First-principles data

one-shot HSE06 on r2SCAN+rVV10 orbitals and geometries predicts that a slab model of the orthorhombic Pca21 ZrO2 (010) surface (free-standing, 6 cation layers) (polar c axis, 1×2 supercell, clean surfaces) (remark: not checked against measurements; it may have no barrier to the lower form; only metastable) has a specific surface energy (mean of both faces) of 1.7 J/m² and a relative energy with the bulk monoclinic (P21/c) phase set to zero of 534.9 meV per cation.
PBEsol on r2SCAN+rVV10 geometries predicts that a free-standing (001) film of 2 cation layers cut from tetragonal (P42/nmc) HfO2 (indexed on a 3.6 × 3.6 × 5.2 Å cell, with 2 H2O taken up on each face per 25 Å² cell) (remark: the same calculation in r2SCAN+rVV10 missed its lab check; it may have no barrier to the lower form; only metastable) has a specific surface energy (mean of both faces, relative to the crystal and free H2O at 0 K) of -0.1 J/m².